Compound; Space group; Theory; Lowest zone-centre optic mode frequency (negative when imaginary) [cm-1]
GdCuGe; P63/mmc; DFT-PBEsol; -48.67